First-principles data

Q: What does transition-state theory on r2SCAN+rVV10 give for the etch step (*O)SiF3 + CF4(g) → *OCF3 + SiF4(g) (CF4 breaking the last Si-O back bond; once the site has reacted with 2 HF) on single-silanol-terminated (101) surface of α-cristobalite SiO₂ with a hydroxyl density of 4.9 nm⁻² (1.63 nm² cell) (remark: this method missed its lab check on barriers)?
A: The log10 of the forward rate per vacant site (s⁻¹) from the gas at a reactant partial pressure of 1 Torr and 25 °C is -46.0, the log10 of the forward rate per vacant site (s⁻¹) from the gas at a reactant partial pressure of 1 Torr and 250 °C is -26.2, the log10 of the forward rate per vacant site (s⁻¹) from the gas at a reactant partial pressure of 1 Torr and 600 °C is -15.5, the log10 of the elementary-step rate constant in s⁻¹ from the adsorbed state at T = 25 °C is -39.2, the log10 of the elementary-step rate constant in s⁻¹ from the adsorbed state at T = 250 °C is -18.1 and the log10 of the elementary-step rate constant in s⁻¹ from the adsorbed state at T = 600 °C is -6.8.

Q: What does transition-state theory on ωB97M-V//r2SCAN+rVV10 give for the reaction SiH4(g) + Cl* → H* + SiH3Cl(g) (exchange with a surface group; the two bonds swap partners) at a surface Si atom on Cl-covered Si(001)-2×1, with one C atom just under the site (2.36 nm² cell) (remark: not checked against measurements)?
A: The log10 of the rate in s⁻¹ per unoccupied site for gas-phase reactant at 1 Torr crossing the barrier at 400 °C is -8.5, the log10 of the rate in s⁻¹ per unoccupied site for gas-phase reactant at 1 Torr crossing the barrier at 600 °C is -5.9, the log10 of the rate in s⁻¹ per unoccupied site for gas-phase reactant at 1 Torr crossing the barrier at 800 °C is -4.3 and the log10 of the rate in s⁻¹ per unoccupied site for gas-phase reactant at 1 Torr crossing the barrier at 1000 °C is -3.1.

Q: What does transition-state theory on rev-vdW-DF2//r2SCAN+rVV10 give for the reaction Si3H8(g) + H* → SiH3* + Si2H6(g) (exchange with a surface group; the molecule's Si atom gives one of its own H atoms to the leaving group, and takes the surface's) at a surface Si atom on biaxially strained H-covered Si(001)-(2×1), ε = +3.0% (2.51 nm² cell) (remark: not checked against measurements)?
A: The log10 of the rate in s⁻¹ per unoccupied site for gas-phase reactant at 1 Torr crossing the barrier at 400 °C is -9.0, the log10 of the rate in s⁻¹ per unoccupied site for gas-phase reactant at 1 Torr crossing the barrier at 600 °C is -6.7, the log10 of the rate in s⁻¹ per unoccupied site for gas-phase reactant at 1 Torr crossing the barrier at 800 °C is -5.1, the log10 of the rate in s⁻¹ per unoccupied site for gas-phase reactant at 1 Torr crossing the barrier at 1000 °C is -4.1, the log10 k_ads→TS (k in s⁻¹) at 400 °C is -0.4 and the log10 k_ads→TS (k in s⁻¹) at 600 °C is 2.6.

Q: What does transition-state theory on RPBE//r2SCAN+rVV10 give for the etch step (*Ge)2(*GeH)GeH + CF2(g) → (*Ge)2GeH-CF2-*GeH (CF2 inserting into the Ge-Ge dimer bond) on H-terminated Ge(100)-(2×1) (one H per dimer atom) (1.28 nm² cell) (remark: r2SCAN+rVV10 missed its lab check on barriers)?
A: The log10 of the forward rate per vacant site (s⁻¹) from the gas at a reactant partial pressure of 1 Torr and 25 °C is -13.9, the log10 of the forward rate per vacant site (s⁻¹) from the gas at a reactant partial pressure of 1 Torr and 250 °C is -7.3 and the log10 of the forward rate per vacant site (s⁻¹) from the gas at a reactant partial pressure of 1 Torr and 600 °C is -3.7.